TbPaSe4 (space group C2/m) was studied in r2SCAN+rVV10, where its Pa-site V$_{zz}$ equals 19.8 ×10²¹ V/m² and its electric field gradient asymmetry η at the protactinium nucleus equals 0.33.
Ba2LaZn2TaO8 (space group P4/mmm) was studied in r2SCAN, where its Ba-site V$_{zz}$ equals 1.10 ×10²¹ V/m², its electric field gradient asymmetry η at the barium nucleus equals 0.00, its absolute value of the nuclear quadrupole coupling constant of barium equals 6.26 MHz, its highest NQR transition frequency for Ba equals 3.13 MHz, its La-site V$_{zz}$ equals -4.67 ×10²¹ V/m² and its electric field gradient asymmetry η at the lanthanum nucleus equals 0.00.
EuLuSi4N7 (space group P63mc) was studied in r2SCAN, where its Eu-site V$_{zz}$ equals 0.20 ×10²¹ V/m², its electric field gradient asymmetry η at the europium nucleus equals 0.00, its absolute value of the nuclear quadrupole coupling constant of europium equals 4.44 MHz, its highest NQR transition frequency for Eu equals 1.33 MHz, its Lu-site V$_{zz}$ equals -2.45 ×10²¹ V/m² and its electric field gradient asymmetry η at the lutetium nucleus equals 0.00.
Within r2SCAN, orthorhombic NbFeB$_2$ (space group Pnma, No. 62) is found to have a Nb-site V$_{zz}$ of 4.24 ×10²¹ V/m², an electric field gradient asymmetry η at the niobium nucleus of 1, an absolute value of the nuclear quadrupole coupling constant of niobium of 32.8 MHz, a highest NQR transition frequency for Nb of 5.00 MHz, a Fe-site V$_{zz}$ of 3.19 ×10²¹ V/m² and an electric field gradient asymmetry η at the iron nucleus of 0.75.